Simulation summary

Formula & System & Theory & Energy of substitution [eV] \\
\hline
orthorhombic GeMgN2 & Cd atom occupying a Ge lattice site, 1 in every 8 substituted & PET-OMat-S (machine-learned potential) & 5.10 \\